- AlB2-type ZrB₂: LDA (remark: without LO-TO splitting) highest optical phonon frequency at Γ 799 cm⁻¹
- Ag2 Cu1 Ni1 Ti2 Zn2 (space group P4̄m2): r2SCAN (remark: doubtful: the k-mesh, or the interpolation on it, may be too coarse) unit cell dimension a 4.339 Å, lattice parameter c 6.133 Å
- I1 S1 Sc1 (space group R3̄m): PET-OMAD-S+D3(BJ) (machine-learned potential) arithmetic mean of the Voigt and Reuss shear moduli 13.43 GPa, E_VRH 35.85 GPa, elastic modulus C11 60.00 GPa, elastic modulus C12 40.41 GPa, elastic modulus C13 21.59 GPa, elastic modulus C33 47.73 GPa
- trigonal BaSi2 (space group P-3m1), +1.5% biaxial strain in the (0001) plane, other dimensions held: PBEsol+D3 near-Fermi-level density of states (DOS, window half-width ≈ 0.2 eV) 0.392 states/eV per atom, average Fermi velocity 5.887 10⁵ m/s, E(ε) − E(0) 5.399 meV/atom, average in-plane normal stress (+ tensile, − compressive) 2.215 GPa
- Ba4 I4 S3 Se1 (space group C2): r2SCAN (remark: doubtful) average electron effective mass 0.75 m0
- ordered CuGa₀.₅Al₀.₅O₂ (space group P3̄m1), at p = 12 GPa: r2SCAN (remark: without LO-TO splitting) highest optical phonon frequency at Γ 853 cm⁻¹
- BeZnTe2 (space group Pmn21): PBEsol orientationally averaged electronic relative permittivity εr,∞ 8.262, long-wavelength index of refraction (isotropic average) 2.874
- Ni1 Pd2 Ti1 (space group P4/mmm), at p = 3 GPa: TM calculated bandgap energy 0.00 eV